Simulation summary

crystal, space group, system, functional, remark, result
HfTiCN, Pm, -, DFT (r2SCAN), -, DOS within ~0.4 eV of EF 0.288 states/eV per atom
Al9Fe2Ba, P6/mmm, "substitutional Mn on the Fe site, 1 in 4", LAK, -, DOS within ~0.4 eV of EF 0.346 states/eV per atom; near-EF spin polarization -41.13 %; cell spin magnetic moment 4.64 Bohr magnetons; largest single-site spin moment (m_max) 2.599 Bohr magnetons
SnGa4Ba, P3m1, -, rVV10, -, DOS within ~0.4 eV of EF 0.452 states/eV per atom
CuMgPI, Pmm2, "substitutional Te on the P site, 25% Te", DFT (LDA), doubtful, DOS within ~0.4 eV of EF 0.286 states/eV per atom
Al3Ru2, I4/mmm, -, WC, -, DOS within ~0.4 eV of EF 0.319 states/eV per atom
TiMoSi4, F222, -, DFT (PBEsol), -, DOS within ~0.4 eV of EF 0.376 states/eV per atom
W4Ge3Si5, Amm2, "substitutional Sn on the Ge site (site 2 of 3), 1 in 6", DFT (r2SCAN), -, DOS within ~0.4 eV of EF 0.153 states/eV per atom
Sr5Si3, Fmmm, "neutral vacancy on the Sr sublattice (4-fold site), 32-atom cell", DFT (PBE), -, DOS within ~0.4 eV of EF 0.594 states/eV per atom
Cu2SSe, P3m1, "Sb substituting for Se (site 2 of 3), 11.1% Sb", DFT (PBE), -, DOS within ~0.4 eV of EF 0.335 states/eV per atom
hcp hafnium, -, "neutral lattice vacancy, 36-atom cell", DFT (PBE), -, DOS within ~0.4 eV of EF 0.934 states/eV per atom
TiHf2CN2, P3m1, "substitutional Se on the C site, 1 in 4", r2SCAN+rVV10, -, DOS within ~0.4 eV of EF 0.288 states/eV per atom
Cu2Sb, P4/nmm, "Co substituting for Cu (12-fold site), under -1.5% of biaxial strain in the (001) plane, 1 in 16", DFT (PBE), -, DOS within ~0.4 eV of EF 0.371 states/eV per atom; near-EF spin polarization -7.30 %